DFT results

zinc blende Al0.67Sc0.33N with Gd on 2.08% of the cation sites, stress-free, one quasi-random Al31Sc16GdN48 cell | PBEsol (remark: not checked against measurements) | energy relative to the wurtzite phase: 107.8 meV per formula unit
β-Si3N4(0001) (6.0 NH2/nm², 6.0 NH/nm²), C atom (in CH5GaN; bonded to 3 H and Ga) of the adsorbed product of the step N-GaMe2* + NH3 → N-GaMe(NH2)* + CH4 (earlier: GaMe3 binds at N-H and loses Me as CH4), coverage 0.67 per nm² | r²SCAN on r²SCAN+rVV10 geometries (remark: the product may have lower forms) | Q_Bader of C (ground state): -0.37 e | q_Bader(C) with the core hole (hole charge included): -1.21 e | Bader electrons gained by the adsorbate upon core-hole creation (overestimates the charge transfer): 0.20
indium gallium zinc oxide (ZnInGaO4) in R3m, no. 160, tantalum atom occupying a gallium lattice site, ordered model, charge +2 | r2SCAN | off-center displacement of Ta: 0.00 Å
SiO2(101) (α-cristobalite, 4.9 single silanols/nm²), reaction O-AlEt2* + NH2 → O-AlEt(CH2CH2)* + NH3 (hydrogen abstraction by a radical; following O-H* + AlEt3 → O-AlEt2* + C2H6; the grafted Al is bonded to one O and one OH of the surface), 1.63 nm² cell | transition-state theory on HSE06-D3(BJ)//r²SCAN+rVV10 (remark: not checked against measurements; depends by tenths of an eV on whether the radical is hydrogen-bonded; depends on whether the radical takes a hydrogen bond) | log10(kf/s⁻¹) at 300 °C starting from the adsorbed pre-reaction complex: 8.7 | log10(kf/s⁻¹) at 400 °C starting from the adsorbed pre-reaction complex: 9.1
Ge(100)-(2×1):SH,H with one SH and one H per dimer and the SH groups aligned along one side of the row, reaction S-H* + MoO2Cl2 → S-MoO2Cl* + HCl (first ligand exchange), 1.28 nm² cell | r²SCAN+rVV10 (remark: this method missed its lab check on barriers) | ΔE‡ (from the adsorbed state): 0.67 eV | TS energy vs. separated reactants: 0.02 eV | reverse activation barrier measured from the adsorbed final state: 0.22 eV | energetic span of the reaction path, desorption included (largest rise from any state to a later one): 0.67 eV
electron-induced heterolytic cleavage MoF(OH) → Mo(OH)⁺ + F⁻ in the gas phase | ωB97M-V//ωB97X-D3(BJ) (remark: not checked against measurements) | minimum energy thermochemically required for the reaction at 0 K: 9.47 eV
gas-phase dissociative electron attachment e⁻ + SiMe2(iBu) → SiMe2⁻ + iBu | CCSD(T)//ωB97X-D3(BJ) (remark: not checked against measurements) | minimum energy thermochemically required for the reaction at 0 K: 2.11 eV
a-In-Zn-O (cation ratio In:Zn = 1:3), In atom (bonded to 4 O; to 5 O without the defect; 2.45 Å from the defect) at an O vacancy (charge +2; the missing O was bonded to 4 In; nearest metals In at 2.2 Å, In at 2.5 Å, In at 2.6 Å, In at 2.6 Å and Zn at 2.9 Å) | HSE06 on r²SCAN geometries (remark: such values missed their lab check, which had only other elements; a learned potential made the glass) | C_Q(¹¹⁵In): 127 MHz
TiF3(a) → TiF2(a) + F(a) step on the C49-TiSi2(021) slab terminated by Si (bulk cell with a < c < b) | optB88-vdW//rev-vdW-DF2 (remark: this method puts whole depositions too far uphill; the surface itself rearranges) | ΔE of reaction with adsorbates at infinite separation: 0.27 eV
first intermediate in the aqueous cleavage of the In-O bond of [In(OH)3-OSi(OH)3]⁻ (a cluster model of a silicate of In) by HF, 3 further explicit waters, etchant at 1 mol/L, a path on which the metal first binds the new group; at this point: with the bond whole and a new group other than water on the metal | ωB97M-V/SMD//B3LYP-D4 | In-O WBO (bond to leaving group): 0.43 | IAO charge on the central In atom: 1.60 e | partial charge on the leaving oxygen from intrinsic atomic orbital analysis: -1.07 e | Wiberg index of the In–F bond just formed: 0.35
gas-phase silylation reaction RhCl3 + SiH4 → Rh(SiH3)Cl2 + HCl | PBE0-D3(BJ) on a saddle from the learned potential OrbMol-v2 (remark: not checked against measurements; DFT didn't confirm this saddle; a ground state's spin is unsure) | ΔEel(separated reactants → TS) for step 1 of 2 on the singlet potential energy surface: -76.1 kJ mol⁻¹ | ΔEel(separated reactants → TS) for step 2 of 2 on the singlet potential energy surface: -99.2 kJ mol⁻¹
copper (Cu) in Fm-3m, no. 225, (111) cleavage through a layer of substitutional Nb on Cu sites, 4.52 Nb per nm² or 1 per 4 primitive cells of the plane, neutral cell, cut between atomic planes 2.06 Å apart | PBEsol on rescaled r²SCAN geometries (remark: not checked against measurements; may be of another magnetic state) | relaxed work of separation W_sep (both surfaces combined): 3.25 J/m^2
metallic rhodium (Rh) in Fm-3m, no. 225, randomly distributed H interstitials, 5.8 per 100 lattice sites, atoms at rest, averaged over directions | r²SCAN + Kubo-Greenwood on PBEsol geometries (remark: not checked against measurements; the extrapolation to zero broadening is over 20% unsure; may be somewhat high, as the method gives the perfect crystal a resistivity too) | electrical resistivity in the T → 0 limit: 1.3 μΩ-cm | residual resistivity per unit defect concentration: 0.23 μΩ cm per % of sites
gaseous TMDSO, name: 1,1,3,3-tetramethyldisiloxane | ωB97M-V//ωB97X-D3(BJ) | vertical ionisation energy (VIE): 10.12 eV | IP_ad: 9.39 eV
alpha-aluminium oxide in R-3c, no. 167, hydrogen atom occupying an oxygen lattice site | DD-RSH-CAM | minimum H–Al interatomic distance in charge state +1: 1.92 Å | displacement of H from the lattice site in charge state +1: 0.13 Å | minimum H–Al interatomic distance in charge state 0: 1.64 Å | displacement of H from the lattice site in charge state 0: 0.42 Å | minimum H–Al interatomic distance in charge state -1: 1.61 Å | displacement of H from the lattice site in charge state -1: 1.79 Å
B at the Σ7 (0001) twist grain boundary in hcp Ru, 0.75 solute atoms per nm² | PBEsol (remark: the same calculation in r2SCAN missed its lab check) | E_seg at the most stable site (reference: most stable site in bulk Ru, negative = bound): -1.35 eV
gas-phase PF3⁺ formation via e⁻ + Ru(CO)(PF3) → Ru(CO) + PF3⁺ + 2e⁻ | ωB97M-V//ωB97X-D3(BJ) (remark: not checked against measurements; a ground state's spin is unsure) | minimum energy thermochemically required for the reaction at 0 K: 12.90 eV
gas-phase reaction Zn(C2H5)Cl → ZnHCl + C2H4 | ωB97M-V//PBE0-D3(BJ) (remark: this method missed its lab check on main-group barriers) | ΔH‡(298 K), single step: 217.0 kJ mol⁻¹
titanium trialuminide (Al3Ti) in I4/mmm, no. 139, 0.2 at.% excess Al, D022 structure | RPBE + dilute-defect thermodynamics (remark: the same calculation in r2SCAN missed its lab check on diffusion in compounds) | effective activation energy for Al-vacancy-mediated diffusion in the basal plane at 300 °C (formation + migration): 3.21 eV | effective activation energy for Ti-vacancy-mediated diffusion in the basal plane at 300 °C (formation + migration): 2.98 eV | Arrhenius activation energy of D⊥c for the Al antisite-vacancy pair at 300 °C, including defect formation and migration: 3.30 eV | Arrhenius activation energy of D⊥c for the Ti antisite-vacancy pair at 300 °C, including defect formation and migration: 5.86 eV | in-plane (⟂ c) effective diffusion activation energy at 300 °C, divacancy mechanism, including formation and migration terms: 3.76 eV | effective activation energy for Al interstitial-mediated diffusion in the basal plane at 300 °C (formation + migration): 2.81 eV
a single W adatom on monolayer h-BN | rev-vdW-DF2 (remark: the same calculation in r2SCAN+rVV10 missed its lab check on barriers) | minimum activation energy for surface diffusion by hopping: 0.008 eV
Si4O5N2 (amorphous), one Xe atom, at one cell's bottleneck, in a ring of 7 Si, 2 N and 5 O atoms, centred 1.6 Å from the nearest atom of the undisturbed glass, closest contact Xe to O 2.56 Å | r²SCAN+rVV10 (remark: a learned potential made the glass) | length of the diffusive jump over the energy barrier: 6.0 Å | greatest start-to-end displacement of an atom of the glass matrix in the activated hop: 0.5 Å | single-hop migration barrier from the shallower site (coarser settings): 3.60 eV | Em of that single hop from its lower-energy site (coarser settings): 4.71 eV
the reaction [NiCl2]2(g) + 4 SiH2Cl2(g) → Ni2Si(s) + 3 SiCl4(g) + 4 H2(g) | r²SCAN+rVV10//rev-vdW-DF2 (remark: this method missed its lab check, putting depositions too far uphill) | ΔEel for the reaction: -6.14 eV | ΔG_rxn (200 °C, each gas at 1 bar): -6.45 eV | ΔG_rxn (300 °C, each gas at 1 bar): -6.49 eV | ΔG_rxn (400 °C, each gas at 1 bar): -6.53 eV
gaseous Mo(EtCp)2H, name: bis(ethylcyclopentadienyl)hydridomolybdenum | ωB97M-V//ωB97X-D3(BJ) | energy of the relaxed anion relative to the anion at the neutral geometry: -0.04 eV
(2,4-dimethylpentadienyl)(ethylcyclopentadienyl)ruthenium adsorbed on amorphous HfO2 with 6.7 OH per nm², coverage 0.84 per nm², intact | r²SCAN+rVV10 (remark: one small patch, and a learned potential made the glass) | sum of the net atomic Bader charges over the adsorbate: 0.04 e | change in vacuum level on adsorption: -0.40 eV